MgSnSi4O10 (space group P4/ncc)
functional: r2SCAN
occupation n_5s per Sn atom: 1.8
DOS-weighted average of E − E_VBM over occupied Sn 5s states: -3.66 eV
occupation n_5p per Sn atom: 1.0
DOS-weighted average of E − E_VBM over occupied Sn 5p states: -3.31 eV
occupation n_3p per Si atom: 0.9
DOS-weighted average of E − E_VBM over occupied Si 3p states: -6.00 eV

monoclinic Pt4 Rh3 Ru1 (space group #12)
functional: r2SCAN
occupation n_4d per Ru atom: 7.1
mean energy of the filled ruthenium 4d states measured from the Fermi level: -2.88 eV
occupation n_4d per Rh atom: 8.2
mean energy of the filled rhodium 4d states measured from the Fermi level: -2.82 eV
occupation n_5d per Pt atom: 8.8
mean energy of the filled platinum 5d states measured from the Fermi level: -3.95 eV

tetragonal Nb1 Sn1 V1 (space group #107)
functional: r2SCAN
occupation n_4d per Nb atom: 4.5
mean energy of the filled niobium 4d states measured from the Fermi level: -2.07 eV
occupation n_3d per V atom: 3.9
mean energy of the filled vanadium 3d states measured from the Fermi level: -1.55 eV
occupation n_5s per Sn atom: 1.3
mean energy of the filled tin 5s states measured from the Fermi level: -8.40 eV

monoclinic strontium mononitride (space group #12)
functional: r2SCAN
occupation n_2p per N atom: 4.3
DOS-weighted average of E − E_VBM over occupied N 2p states: -2.37 eV

ScZrMn17 (space group P1)
functional: r2SCAN
occupation n_3d per Sc atom: 1.9
mean energy of the filled scandium 3d states measured from the Fermi level: -1.71 eV
occupation n_4d per Zr atom: 3.3
mean energy of the filled zirconium 4d states measured from the Fermi level: -1.79 eV
occupation n_3d per Mn atom: 5.6
mean energy of the filled manganese 3d states measured from the Fermi level: -3.25 eV

Zr2NiSb (space group P21/m)
functional: r2SCAN
occupation n_4d per Zr atom: 3.1
mean energy of the filled zirconium 4d states measured from the Fermi level: -1.98 eV
occupation n_3d per Ni atom: 8.8
mean energy of the filled nickel 3d states measured from the Fermi level: -2.25 eV
occupation n_5s per Sb atom: 1.5
mean energy of the filled antimony 5s states measured from the Fermi level: -10.43 eV

monoclinic Cs2 Se3 Tl2 (space group #12)
functional: r²SCAN+rVV10
occupation n_5p per Cs atom: 6.0
DOS-weighted average of E − E_VBM over occupied Cs 5p states: -8.76 eV
occupation n_6s per Tl atom: 1.6
DOS-weighted average of E − E_VBM over occupied Tl 6s states: -5.34 eV
occupation n_6p per Tl atom: 1.3
occupation n_4p per Se atom: 4.7

CeOCl (space group P4/nmm)
functional: r²SCAN+U
occupation n_5d per Ce atom: 1.2
DOS-weighted average of E − E_VBM over occupied Ce 5d states: -4.69 eV
occupation n_4f per Ce atom: 1.2
DOS-weighted average of E − E_VBM over occupied Ce 4f states: -0.48 eV
occupation n_2p per O atom: 4.7
DOS-weighted average of E − E_VBM over occupied O 2p states: -3.94 eV

RbScW2O8 (space group P-3m1)
functional: r2SCAN
occupation n_2p per O atom: 4.8
DOS-weighted average of E − E_VBM over occupied O 2p states: -1.79 eV

hexagonal C2 Cr1 Ti1 (space group #194)
functional: r2SCAN
occupation n_3d per Ti atom: 2.8
mean energy of the filled titanium 3d states measured from the Fermi level: -3.92 eV
occupation n_3d per Cr atom: 5.0
mean energy of the filled chromium 3d states measured from the Fermi level: -3.13 eV
occupation n_2p per C atom: 3.2
mean energy of the filled carbon 2p states measured from the Fermi level: -4.19 eV

Sr4CoFeO8 (space group Cmmm)
functional: r²SCAN+U
occupation n_3d per Co atom: 6.8
DOS-weighted average of E − E_VBM over occupied Co 3d states: -5.33 eV
occupation n_3d per Fe atom: 5.6
DOS-weighted average of E − E_VBM over occupied Fe 3d states: -6.09 eV
occupation n_2p per O atom: 5.2
DOS-weighted average of E − E_VBM over occupied O 2p states: -2.51 eV

monoclinic Ho3 N1 Te3 (space group #14)
functional: r²SCAN+rVV10
occupation n_5d per Ho atom: 1.8
DOS-weighted average of E − E_VBM over occupied Ho 5d states: -2.90 eV
occupation n_2p per N atom: 4.1
DOS-weighted average of E − E_VBM over occupied N 2p states: -2.77 eV
occupation n_5s per Te atom: 1.7
DOS-weighted average of E − E_VBM over occupied Te 5s states: -10.70 eV